DFT results

PBEsol predicts that BaCaIr2Ge6 (space group Amm2) (at 3 GPa) (remark: without LO-TO splitting) has a highest Γ-point phonon frequency of 266 cm^-1.
r2SCAN predicts that Zn3Cd2S2Se3 (space group Imm2) (uniaxial strain ∥ [010]: -2.25%) (remark: without LO-TO splitting) has a highest Γ-point phonon frequency of 307 cm^-1.